When a Ga atom (bonded to 4 O; 2.62 Å from the defect) at interstitial H (charge -1; as H on metal; nearest metals Ga at 1.5 Å, Ga at 2.4 Å, Ga at 2.6 Å, Ga at 3.0 Å and Ga at 3.1 Å) in amorphous oxide of Ga and Zn in the atomic ratio 5:1 is calculated with r²SCAN (remark: such values missed their lab check; a learned potential made the glass; usually not the lowest form at this charge), the ⁷¹Ga quadrupolar coupling constant C_Q is 10.8 MHz and the EFG asymmetry parameter η is 0.36. When a Ga atom (bonded to 4 O; 3.62 Å from the defect) at an O vacancy (charge 0; the missing O was bonded to 2 Ga and 1 Zn; nearest metals Ga at 1.6 Å, Zn at 1.8 Å, Ga at 2.3 Å, Ga at 2.5 Å and Zn at 3.4 Å) in amorphous oxide of Ga and Zn in the atomic ratio 2:1 is calculated with LAK on r2SCAN geometries (remark: such values missed their lab check; a learned potential made the glass), the ⁷¹Ga quadrupolar coupling constant C_Q is 21.1 MHz. When a Ga atom (bonded to 4 O; to 5 O without the defect; 2.11 Å from the defect) at an O vacancy (charge +2; the missing O was bonded to 3 Ga; nearest metals Ga at 1.8 Å, Ga at 2.1 Å, Ga at 2.8 Å, In at 3.1 Å and Ga at 3.5 Å) in amorphous oxide of In and Ga in the atomic ratio 1:2 is calculated with LAK on r2SCAN geometries (remark: such values missed their lab check; a learned potential made the glass), the ⁷¹Ga quadrupolar coupling constant C_Q is -21.8 MHz. We ran r²SCAN on a Ga atom (bonded to 5 O; to 4 O without the defect; 2.39 Å from the defect) at an O vacancy holding two H (charge +2; as one H on metal and a hydroxyl; the missing O was bonded to 2 Ga and 1 Zn; nearest metals Ga at 1.8 Å, Ga at 1.9 Å, Zn at 2.6 Å, Ga at 2.9 Å and Ga at 3.7 Å) in amorphous phase of In-Ga-Zn-O with 1:4:1 cation stoichiometry (remark: such values missed their lab check; a learned potential made the glass) and found that its ⁷¹Ga quadrupolar coupling constant C_Q is -22.7 MHz and its EFG asymmetry parameter η is 0.48. We ran LAK on r2SCAN geometries on a Ga atom (bonded to 5 O; 3.48 Å from the defect) at an O vacancy with one H 2.5 Å away (charge -1; as H on metal; the missing O was bonded to 3 Ga; the metals nearest to the vacant site are Ga at 1.1 Å, Ga at 1.6 Å, Ga at 2.5 Å, Ga at 3.1 Å and Ga at 3.4 Å) in amorphous Ga2O3 (remark: such values missed their lab check; a learned potential made the glass; metals trap two of the electrons) and found that its ⁷¹Ga quadrupolar coupling constant C_Q is 13.9 MHz. We ran r²SCAN on a Ga atom (bonded to 4 O; 3.87 Å from the defect) at interstitial H (charge +1; as a hydroxyl; nearest metals Ga at 2.3 Å, Ga at 2.5 Å, In at 2.5 Å, Ga at 2.6 Å and Ga at 3.0 Å) in amorphous oxide of In and Ga in the atomic ratio 1:5 (remark: such values missed their lab check; a learned potential made the glass) and found that its ⁷¹Ga quadrupolar coupling constant C_Q is 24.7 MHz and its EFG asymmetry parameter η is 0.55. When a Ga atom (bonded to 4 O; 3.22 Å from the defect) at interstitial H (charge +1; as a hydroxyl; nearest metals Ga at 2.5 Å, In at 2.6 Å, In at 2.8 Å, In at 2.8 Å and In at 3.1 Å) in amorphous In-Ga-Zn oxide (In:Ga:Zn = 2:3:1) is calculated with HSE06 on r2SCAN geometries (remark: such values missed their lab check; a learned potential made the glass), the ⁷¹Ga quadrupolar coupling constant C_Q is 15.4 MHz.